1. Ba2Ti6O13 [C2/m], substitutional lanthanum on the titanium site (site 3 of 3), 1 out of 12: DFT-HSE06 energy of substitution 0.26 eV